PBEsol+DMFT predicts that Ta2NbW13 (Amm2) has a calculated band gap of 0.00 eV.

HSE12 predicts that the (101) face of AgZn4 (No. 139) (film thickness 8.2 Å) (remark: doubtful: it includes the strain energy of another functional's geometry) has a surface energy of 0.72 J/m².

SevenNet-0 (machine-learned potential) gives neutral interstitial lithium in TeSO4 (No. 9) (24-atom supercell, referenced to the pure elements) a defect formation energy of -2.17 eV.

PET-OMAD-S (machine-learned potential) gives the (10-10) face of MgTi2C (No. 194) (film thickness 13.3 Å) a surface energy of 2.09 J/m².

DFT (r2SCAN) gives Au5BiS4 (No. 2) an energy of formation of -0.11 eV per atom.

r2SCAN+rVV10 predicts that hafnium at the titanium position (site 2 of 4) in Ti4CrCN4 (No. 160) (1 out of 16) (remark: doubtful: it includes the strain energy of another functional's geometry) has a substitution energy of 0.37 eV.

hybrid DFT (HSE06) gives the (11-20) face of Mo3RuCo2Si3 (No. 156) (film thickness 3.9 Å) a work function of 4.40 eV.

r2SCAN+SOC gives Li substituting for Zn in Ir3CuZn4 (I4/mmm) (25% Li) a density of states within about 0.4 eV of the Fermi level of 0.549 states/eV per atom.

SCAN+rVV10 predicts that the neutral magnesium vacancy (site 3 of 3) in Mg3GaAlN4 (No. 9) (36-atom supercell) has a calculated widest gap near the Fermi level of 2.622 eV and a calculated gap between filled and empty levels of 0.000 eV.

DD-r2SCANH gives a neutral zinc interstitial in Zn3S2Se (No. 186) (48-atom supercell) a calculated gap between filled and empty levels of 1.222 eV.

DFT (r2SCAN) gives the (10-10) face of La3Rh2NiSn3 (No. 189) (film thickness 19.4 Å) a work function of 2.57 eV.

DFT-PBEsol predicts that BaAuO2 (No. 166) has a lowest optical phonon at the zone centre (negative if imaginary) of 88.90 cm⁻¹.

DFT (r2SCAN) predicts that the (010) face of BaPd2Al5 (No. 71) (film thickness 7.3 Å) has a work function of 3.54 eV.

HISS gives bromine at the fluorine position in a sheet of CuF3 (1 out of 24) a calculated widest gap near the Fermi level of 2.595 eV, a calculated gap between filled and empty levels of 2.595 eV, a net spin moment of the cell of 16 μB and a largest spin moment on one atom of 1.336 μB.

DFT-PBEsol predicts that neutral titanium on the gold site in Ti6PtAu (No. 200) (32-atom supercell, referenced to the pure elements) has a defect formation energy of 2.22 eV.

SevenNet-0 (machine-learned potential) predicts that ordered Ta0.75Nb0.25Fe3 (No. 229) has a bulk modulus of 145 GPa.

DFT-PBEsol gives ScIn3GaN5 (Imm2) a volume of 14.3 Å³ per atom.

HISS gives the (100) face of Ta8Pd (No. 139) (film thickness 14.4 Å) a calculated band gap of 0.00 eV.

DFT (r2SCAN) gives Al substituting for Ge in ZnInGeN3 (P21) (1 in 6) a calculated widest gap near the Fermi level of 1.344 eV and a calculated gap between filled and empty levels of 0.000 eV.

EAM (force field) gives the (100) face of CoPtNi2 (No. 119) (film thickness 7.2 Å) a surface energy of 2.34 J/m².

vdW-DF2 predicts that zinc at the gallium position (4-fold site) in Sr2Au4Ga3Ge (No. 21) (1 out of 9) (remark: doubtful: it relaxed to a cell whose proportions differ from the given one's by over 8%) has a substitution energy of -0.08 eV.

HSEsol+SOC predicts that the (100) surface of Ir2PdSi2 (P4/mbm) (7.0 Å film) (remark: doubtful: it includes the strain energy of another functional's geometry) has a surface energy of 2.46 J/m².

hybrid DFT (HSE06) gives the neutral oxygen vacancy (site 3 of 5) in YAgW2O8 (No. 12) (24-atom supercell) a calculated gap between filled and empty levels of 2.168 eV.

DFT (r2SCAN) gives Ca2ZnSn (No. 123) a lattice constant a of 5.246 Å and a lattice constant c of 3.846 Å.